Simulation summary

With r2SCAN+rVV10 on rev-vdW-DF2 geometries, we obtain for an ordered monolayer of the amine C10H6F17N (R-NH2 → RNH2*, R = 1H,1H,2H,2H-perfluorodecyl) on Pt(111) (clean surface) (molecular coverage 3 nm⁻², 1 per periodic cell) (remark: not checked against measurements) a reaction energy per molecule (from the uncoated surface and the gas, negative if favourable) of -2.29 eV and a work function of the uncoated surface of 5.84 eV. Calculations on the etch step (*Ge)(*GeH)2Ge(NH2) + HF(g) → (*Ge)(*GeH)GeF(NH2) + *GeH2 (HF breaking the Ge-Ge chain bond) on H/Ge(110) at a coverage of one H on every top-layer Ge atom (cell area 1.36 nm²) with transition-state theory on r2SCAN+rVV10 (remark: this method missed its lab check on barriers) yield a log10 of the rate of crossing the barrier in s⁻¹ (from the gas at 1 Torr, per free site, 25 °C) of -24.1, a log10 of the rate of crossing the barrier in s⁻¹ (from the gas at 1 Torr, per free site, 250 °C) of -12.7, a log10 of the rate of crossing the barrier in s⁻¹ (from the gas at 1 Torr, per free site, 600 °C) of -6.5, a log10 of the rate constant of crossing the barrier in s⁻¹ (from the adsorbed state, 25 °C) of -23.7, a log10 of the rate constant of crossing the barrier in s⁻¹ (from the adsorbed state, 250 °C) of -8.1 and a log10 of the rate constant of crossing the barrier in s⁻¹ (from the adsorbed state, 600 °C) of 0.3. With rev-vdW-DF2//r2SCAN+rVV10, we obtain for the reaction O-Y(C5H5)2* + H2O → O-Y(C5H5)(OH)* + CpH (co-reactant's ligand exchange; following O-H* + YCp3 → O-Y(C5H5)2* + CpH; the grafted Y is bonded to one O and one OH of the surface) on α-cristobalite SiO₂(101) with a single-silanol density of 4.9 nm⁻² (cell area 1.63 nm²) (remark: not checked against measurements) a reaction energy (from the separated reactants to the separated products) of 0.73 eV, a reaction energy (from the separated reactants to the separated products, at the best site found) of -0.10 eV, a reaction energy (from the separated reactants to the adsorbed products, before desorption) of -0.32 eV and a desorption energy of the gaseous product of 1.05 eV. With PBE0-D3(BJ)//ωB97X-D3(BJ), we obtain for the encounter complex for gas-phase conversion of GaH₂(C₂H₅) and AlH₃ into GaH₃ and AlH₂(C₂H₅) by ligand exchange (total electron spin 0) (remark: not checked against measurements) an enthalpy at 298 K relative to the separated reactants of -136.5 kJ/mol. Calculations on a Zn atom (bonded to 4 O; 2.60 Å from the defect) at an O vacancy with one H 2.9 Å away (charge -1; as H on metal; the missing O was bonded to 1 Ga and 3 Zn; the metals nearest to the vacant site are Zn at 1.7 Å, Ga at 1.7 Å, Zn at 1.7 Å, Zn at 2.6 Å and Zn at 2.9 Å) in a-In–Ga–Zn–O with cation ratio In:Ga:Zn = 1:3:6 with LAK on r2SCAN geometries (remark: such values missed their lab check; a learned potential made the glass; metals trap two of the electrons, and in HSE06 such forms are almost never as stable as charge +1) yield a quadrupole coupling C_Q of ⁶⁷Zn of 27.4 MHz. Calculations on S on O's site near the interface of amorphous HfO2 on monolayer MoS2 (1.4 Å into the amorphous HfO2 from interface 2, at a site bonded to 4 Hf, Fermi level at the VBM of monolayer MoS2, against orthorhombic S8 and O2 molecules) with HSE06+D3(BJ) (remark: one site in one model; includes a wider rearrangement of the stack; not converged with the cell's size; not checked against measurements) yield a formation energy (charge +2) of 0.72 eV. With r2SCAN, we obtain for an In atom (bonded to 6 O at 2.11 to 2.54 Å) in a-InZnO (In:Zn = 5:1) (quenched, defect-free, sample ID 5) (remark: such values missed their lab check, which had only other elements; a learned potential made the glass) a quadrupole coupling C_Q of ¹¹⁵In of -253 MHz and a field-gradient asymmetry η of 0.52. Calculations on O on N's site next to a vacancy of N in wurtzite GaN in P63mc (net spin 0 μB at charge +2 and 1 μB at charge +1, in a metastable form at charge +2) with HISS (remark: the pair isn't bound at some charges; such values missed their lab check) yield a vertical emission energy if radiative (electron capture at charge +2) of 0.31 eV, a vertical photoionization energy (electron release from charge +1) of 1.96 eV, a vertical emission energy if radiative (hole capture at charge +1) of 2.10 eV and a vertical photoionization energy (hole release from charge +2) of 3.75 eV. Calculations on the band of the antisymmetric W-F stretch of F bonded to W (mixed with the Ga-O stretch of OH bonded to Ga and In; 2 modes per cell) at the reacting site after the step O-H* + O-WF5* → (O)2WF4* + HF (earlier: WF6 binds at O-H and loses F as HF) on amorphous InGaZnO₄ with a surface OH density of 6.9 nm⁻² (1.2 nm² surface cell) with rev-vdW-DF2 (remark: one small patch, and a learned potential made the glass; the product may have lower forms) yield a mean length of the stretching bonds of 1.933 Å. With PBEsol on HSE06 geometries, we obtain for Pd_Al in corundum (Al₂O₃) (charge -2, spin 1/2, about C1 symmetry, nucleus: Pd with 6 O at 2.07 to 2.43 Å, part of the defect and with the most spin) (remark: transition-metal guests' couplings missed their lab check; the orbital term is left out, and may be large) an isotropic ¹⁰⁵Pd hyperfine coupling a of 62.8 MHz and an axial ¹⁰⁵Pd hyperfine coupling b (A∥ = a + 2b) of -41.3 MHz. With HSE06, we obtain for Cr on Zn's site in MgZn3Se4 in P-43m (an ordered alloy) a distance from the Cr atom to its nearest neighbour, Se (charge +1) of 2.43 Å, a displacement of the Cr atom from the lattice site (charge +1) of 0.08 Å, a distance from the Cr atom to its nearest neighbour, Se (charge 0) of 2.52 Å, a displacement of the Cr atom from the lattice site (charge 0) of 0.00 Å, a distance from the Cr atom to its nearest neighbour, Se (charge -1) of 2.57 Å and a displacement of the Cr atom from the lattice site (charge -1) of 0.02 Å. With r2SCAN, we obtain for Ge on Si's site next to P on Si's site in 4H-SiC in P63mc (4H polytype, charge +1, on the Si site with 4 C at 1.89 to 1.90 Å and the Si site with 4 C at 1.88 to 1.89 Å, atom: P with 4 C at 1.81 to 1.82 Å, part of the defect) a Bader charge of P (ground state) of 2.41 e. With HSE06, we obtain for C_B–Mg_B in hexagonal BN (at the measured lattice, charge -1, spin 1/2, about C1 symmetry, nucleus: N with 1 C at 1.43 Å and 2 B at 1.44 to 1.51 Å, 1.43 Å from the atom with the most spin) (remark: this charge is never the stable one) an isotropic ¹⁴N hyperfine coupling a of -5.79 MHz, an axial ¹⁴N hyperfine coupling b (A∥ = a + 2b) of 0.38 MHz, a quadrupole coupling eQVzz/h of ¹⁴N of 2.33 MHz, a field-gradient asymmetry η of 0.20, a net spin on the atom (in its Voronoi cell) of 0.012 electrons and a net s spin on the atom (in its PAW sphere) of -0.002 electrons. Calculations on W_Ga in beta-Ga₂O₃ (Ga(oct) site, q = +2, 1 unpaired electron, phonon scattering by free carriers omitted, 1×10^20 cm^-3 defects, orientation-averaged) with PBEsol (partly with r2SCAN force constants) + T-matrix and Boltzmann transport (remark: the same calculation in r2SCAN missed its lab check on dopants that give free carriers; leaves out scattering by the defect's spin or reorientation) yield a lattice thermal conductivity at 300 K (with only the defect's mass change) of 14.4 W/(m K). With rev-vdW-DF2, we obtain for N at a subsurface interstitial site of the Si-terminated hexagonal-phase MoSi₂(101̄1) surface (nitrogen overlayer of 9.8 atoms/nm² (7 per cell), most loosely bound atom at its most stable interstitial site within a depth of 2.15 Å, others left adsorbed) (remark: this method missed its lab check on pure metals; the layer reconstructs the surface, and other reconstructions may be lower; a whole plane shifted sideways, so it may depend on the slab's size) an energy relative to N on the surface of -0.03 eV. With HSE06, we obtain for an O interstitial near the Al₂O₃/GaN(0001) interface (2.9 Å on the Al₂O₃ side of interface 2 (N-face GaN(0001̄)/a-Al₂O₃), bonded to 2 Al + 1 O at charge 0 and to 4 Al at charge -2) (remark: one site in one model; its depth differs with its charge) a net spin moment (charge state -2) of 0.00 μB, a length of the O atom's shortest bond, to Al (charge state -2) of 1.828 Å and an intrinsic atomic orbital (IAO) charge of the O atom (charge state -2) of -0.88 e. Calculations on C_O–Zn_In in c-In₂O₃ (most stable configuration of each charge state) with r2SCAN (remark: not checked against measurements) yield a relaxation volume (charge +3, Fermi level at the valence band top) of 12.1 Å³, a relaxation volume (charge +3, Fermi level at the conduction band bottom) of 28.3 Å³, a slope of the formation energy with tensile biaxial strain in the (001) plane (charge +3, Fermi level at the valence band top, minimum over orientations) of -184 meV/%, a slope of the formation energy with tensile biaxial strain in the (001) plane (charge +3, Fermi level at the valence band top, maximum over orientations) of -25 meV/%, a slope of the formation energy with tensile strain under uniaxial stress along [110] (charge +3, Fermi level at the valence band top, minimum over orientations) of -83 meV/% and a slope of the formation energy with tensile strain under uniaxial stress along [110] (charge +3, Fermi level at the valence band top, maximum over orientations) of 7 meV/%. With harmonic transition-state theory on rev-vdW-DF2, we obtain for the reaction SiCl4* → SiCl3* + Cl* on Si-terminated PtSi(011) (axes b < a < c) precovered with 3.8 CH2CHCH2 per nm² (1.58 nm² cell) (remark: this method missed its lab check on clean surfaces' barriers; the barrier may be too high, as the path starts above the reactants' lowest state; the barrier may be too low, as DFT didn't follow the whole path; may be too fast, as any rise to the separated fragments isn't counted) a log10 of the forward rate constant in s⁻¹ (200 °C) of -0.6, a log10 of the forward rate constant in s⁻¹ (300 °C) of 1.8, a log10 of the forward rate constant in s⁻¹ (400 °C) of 3.5 and a log10 of the reaction probability per collision from the gas (300 °C, if the layer doesn't block it) of -10.1. Calculations on the aqueous conversion of [Y(C6H4O2)2(H2O)4]⁻ (square antiprismatic, singlet, ligand bound by 4 phenolic O) to [Y(C6H4O2)2(H2O)3]⁻ (pentagonal bipyramidal, singlet, ligand bound by 4 phenolic O) (balanced by liquid water; ligand, in any protonation state: catecholate) with LC-ωPBE-D3(BJ)/SMD//B3LYP-D4 with no outer waters (remark: not checked against measurements) yield a standard Gibbs energy change at 25 °C of -14.4 kJ/mol. With ωB97X-D3(BJ), we obtain for the metathesis reaction NbH₂F₃ + AlH₃ → NbH₃F₂ + AlH₂F in the gas phase a reaction entropy at 298 K and 1 bar of 13.2 J/(mol K) and a zero-point contribution to the reaction enthalpy of 2.5 kJ/mol. Calculations on the metathesis reaction WOF₄ + In(CH₃)₃ → WO(CH₃)F₃ + In(CH₃)₂F in the gas phase with ωB97X-D3(BJ) yield a transition-state entropy at 298 K and 1 bar (relative to the separated reactants, singlet path, step 1 of 2) of -193.9 J/(mol K) and a zero-point contribution to the transition-state enthalpy (relative to the separated reactants, singlet path, step 1 of 2) of 6.6 kJ/mol. Calculations on a single C adatom on bare ZrN(100) with RPBE (remark: the same calculation in r2SCAN+rVV10 missed its lab check on barriers; the program warned about an electronic state) yield a hopping diffusion barrier in the easiest direction of 1.876 eV. With LC-ωPBE-D3(BJ)/SMD//B3LYP-D4, we obtain for the aqueous cleavage of the Si-N bond of Si(NHSiH3)(OH)2-NHSiH3 (a cluster model of silicon nitride) by acid hydrolysis with H3O⁺ (3 further explicit waters, etchant at 1 mol/L, associative path) (remark: this method missed its lab check; in ωB97M-V/SMD it lies below a neighboring minimum, so is no barrier from that side) a Gibbs energy of the second transition state relative to the separated reactants (H transfer, 25 °C) of 28.7 kJ/mol. With transition-state theory on PBEsol, we obtain for a single Pt adatom on the Rh(110) surface (remark: the same calculation in r2SCAN+rVV10 missed its lab check on barriers; the prefactor is assumed, and may be tenfold off) a rate per path of exchange with a surface atom (25 °C) of 6.5e-05 s⁻¹, a rate per path of exchange with a surface atom (100 °C) of 0.13 s⁻¹, a rate per path of exchange with a surface atom (250 °C) of 710 s⁻¹ and a rate per path of exchange with a surface atom (400 °C) of 85000 s⁻¹. With HSE06, we obtain for Ruᵢ in C-type Dy₂O₃ a distance from the Ru atom to its nearest neighbour, O (charge +4) of 1.95 Å, a distance from the Ru atom to its nearest neighbour, O (charge +3) of 2.09 Å, a distance from the Ru atom to its nearest neighbour, O (charge +2) of 2.16 Å, a distance from the Ru atom to its nearest neighbour, O (charge +1) of 2.19 Å, a distance from the Ru atom to its nearest neighbour, O (charge 0) of 2.38 Å and a distance from the Ru atom to its nearest neighbour, O (charge -2) of 2.00 Å. Calculations on the reaction Ta((CH3)3CN)(N(CH3)2)3(NH3)* → Ta((CH3)3CN)(HN(CH3)2)(N(CH3)2)2(NH2)* on N-terminated ε-TaN(10-11) with optB88-vdW//rev-vdW-DF2 (remark: the same calculation in rev-vdW-DF2 missed its lab check; a pose with a barely broken bond is lower; further bonds break past the saddle) yield an activation barrier from the adsorbed reactant of 1.03 eV. Calculations on a Ga atom (bonded to 4 O; 3.89 Å from the defect) at interstitial H (charge +1; as a hydroxyl; nearest metals Ga at 2.3 Å, In at 2.6 Å, In at 2.6 Å, Ga at 2.7 Å and Ga at 2.7 Å) in a-InGaO (In:Ga = 1:2) with LAK on r2SCAN geometries (remark: such values missed their lab check; a learned potential made the glass) yield a quadrupole coupling C_Q of ⁷¹Ga of 17.6 MHz. With r2SCAN, we obtain for Au diffusion by exchange with a vacancy in Mo₂C in Pbcn (on the Mo site, paired with a V_Mo, axes a < c < b, rich limits from the pure elements or spontaneous vacancy formation, competing phases ignored) (remark: this method missed its lab check; diffusion in real samples may be far faster) an activation energy of diffusion with equilibrium vacancies (Mo-rich) of 4.85 eV and an activation energy of diffusion with equilibrium vacancies (C-rich) of 4.60 eV. Calculations on polar Pca2₁ HfO₂ containing Be on 3.12% of cation sites together with compensating O-site vacancies on 1.56% of O sites ((001) layer under equibiaxial strain of 0%, one Hf₃₁BeO₆₃ special quasi-random cell, domain-wall-free switching through Pbcm with oxygen displaced across the cation layers) with PBEsol (remark: not checked against measurements) yield a switching barrier of 170.3 meV per formula unit, an energy of the reversed state relative to the start, with the dopants left in place of 13.6 meV per formula unit and a spontaneous polarization (half the charge switched along c) of 70.3 μC/cm². Calculations on C_Si–Hf_Si in β-Si₃N₄ in P6₃/m (charge -3, spin 1/2, about C1 symmetry, nucleus: N with 1 C at 1.42 Å and 2 Si at 1.70 to 1.72 Å, 1.42 Å from the atom with the most spin) with HSE06 yield a net p spin on the atom (in its PAW sphere) of 0.016 electrons. With TASK, we obtain for an O vacancy with added N near the interface of monoclinic HfO2(001) on amorphous SiO2 (0.6 Å into the amorphous SiO2 from interface 1) (remark: one site in one model; the defect moves or rebonds away from this site; includes a wider rearrangement of the stack; its depth differs with its charge; the same calculation in HSE06 missed its lab check) a transition level above valence band of monoclinic HfO2 (+2/+1) of 1.43 eV. Calculations on Ba_Hf–V_O in monoclinic HfO₂ (charge -2, on the O site with 3 Hf at 2.04 to 2.14 Å, atom: O with 2 Hf at 1.94 to 2.04 Å and 1 Ba at 2.39 Å, 2.4 Å from the defect) with PBEsol ΔSCF on r2SCAN geometries (remark: such values missed their lab check) yield a core-level O 1s binding-energy shift (relative to the same site in the perfect crystal) of -1.05 eV and a core-level O 1s binding-energy shift (relative to the mean over O's sites in the perfect crystal) of -1.29 eV.